* hcp Mg, H_{i}^0, 36-atom cell, from the pure elements: DFT (r2SCAN) defect formation energy 0.1 eV
* SrSiV2O8 (P-3), Cu_{i}^0, 36-atom cell, from the pure elements: vdW-DF-C09 (remark: doubtful: it includes the strain energy of another functional's geometry) defect formation energy 1.8 eV